Calculated properties

| Formula | Theory | Remark | Result | measured |
|---|---|---|---|---|
| Rh(111) on CaWO4(001) (scheelite structure) | r2SCAN+rVV10 with HSE06 band edges | - | electron Schottky barrier 1.66 eV | - |
| P63/mmc Tl(0001) on P4/nmm LaCuOSe(100) | r2SCAN+rVV10 with HSE06 band edges | this method failed a lab check: a barrier's change between two metals on one substrate | electron Schottky barrier 1.45 eV; hole Schottky barrier 1.17 eV | - |
| amorphous Hf0.6Al0.4O1.8/4H-SiC | r2SCAN with hybrid band edges | a learned potential made the glass; this method failed a lab check: barrier for electrons | electron injection barrier 1.15 eV | - |
| rhombohedral NiS(02-21) on cubic LiZnP(110) | r2SCAN+rVV10 with HSE06 band edges | this method failed a lab check: a barrier's change between two metals on one substrate | electron Schottky barrier 1.20 eV; hole Schottky barrier 0.652 eV | - |
| monolayer phosphorene/Al(100) | r2SCAN+rVV10 with HSE06 band edges | this method failed a lab check: a barrier's change between two contacts, against spectra | electron Schottky barrier 0.468 eV; hole Schottky barrier 1.05 eV | - |
| Zn(0001) bonded to BaF2(110) | r2SCAN+rVV10 with HSE06 band edges | - | electron Schottky barrier 3.26 eV | - |
| Nb/GaAs(110) interface | r2SCAN with HSE06 band edges | this method failed a lab check: a barrier's change between two contacts on one III–V crystal; this method failed a lab check: a barrier's change between two nitrides or other such compounds on Si or Ge | electron Schottky barrier 0.898 eV; hole Schottky barrier 0.328 eV | Nb on GaAs: Schottky barrier for electrons = 0.77 eV (film, 1e+16 carriers per cm³, MOCVD-grown GaAs, metal deposited in UHV, I-V) |
| Pm-3n Nb3Ge(110) on R-3m Sr3P2O8(01-12) | r2SCAN+rVV10 with HSE06 band edges | this method failed a lab check: a barrier's change between two metals on one substrate | electron Schottky barrier 2.61 eV; hole Schottky barrier 4.93 eV | - |